Simulation summary

gas-phase ligand exchange Mo(CH2CHCH2)Cp(CO)2 + Al(C2H5)3 → Mo(C2H5)Cp(CO)2 + Al(CH2CHCH2)(C2H5)2; ωB97X-D3(BJ); Mo-C distance (new bond, first product) 2.18 angstrom; Mo–C Mayer bond order in the first product (new bond) 0.90; Hirshfeld atomic charge of molybdenum in product 1 0.36 e; newly formed Al–C bond distance in product 2 2.00 angstrom; MBO(Al–C) for the new bond in the second product 1.52; partial atomic charge of aluminum in the second product (Hirshfeld method) 0.48 e